Computed values

the reaction AlH(CH3)2* + TiF4* → AlH(CH3)2F* + TiF3* on Al-terminated Al3Ti(110) was studied in harmonic transition-state theory on RPBE//rev-vdW-DF2, where its log10 of the site-normalized forward rate constant in s⁻¹ at unit coverages, 200 °C equals 4.8, its log10 of the site-normalized forward rate constant in s⁻¹ at unit coverages, 300 °C equals 6.4, its log10 of the site-normalized forward rate constant in s⁻¹ at unit coverages, 400 °C equals 7.5 and its log10 of the site-normalized backward rate constant in s⁻¹ at unit coverages, 300 °C equals 6.9.